[r2SCAN] N_i at the (131) twin in C54 TiSi₂, areal solute density 1/0.73 nm⁻², indices referred to a cell with a < b < c (remark: not checked against measurements): segregation energy from an interstitial site in bulk TiSi2 (negative if bound) (most stable site) = -1.00 eV
[r2SCAN] interstitial O at the coincidence interface of C54 TiSi2(001) with Ti-terminated TiN(111), most stable interstitial site, one solute atom per 1.38 nm², matched at 7:19 surface cells, rotated by 4.2°, TiN strained by -3.1% and -3.6%, with a the shortest axis and c the longest (remark: not checked against measurements; an idealized interface, with no sites tried inside the TiN; may not be fully relaxed; the host has moments that may be an artifact; the interface was relaxed in a higher electronic state): segregation energy from an interstitial site in bulk TiSi2 (negative if bound) = -2.77 eV
[r2SCAN+rVV10] interstitial B at the coincidence interface of C54 TiSi2(001) with two sheets of graphene, most stable interstitial site, one solute atom per 0.59 nm², matched at 1:4 surface cells, rotated by 0.1°, graphene strained by -2.8% and -3.4%, with a the shortest axis and c the longest (remark: not checked against measurements; an idealized interface, with no sites tried inside the graphene): segregation energy from an interstitial site in bulk TiSi2 (negative if bound) = 0.03 eV